DFT results

With a dielectric-dependent hybrid + SOC, we obtain for BaSn0.75Ti0.25O3/LaGa0.25Sc0.75O3 on LaGa0.25Sc0.75O3(001) (remark: this method failed a lab check: barrier for electrons) a conduction band offset (LaGa0.25Sc0.75O3 relative to BaSn0.75Ti0.25O3) of 1.950 eV.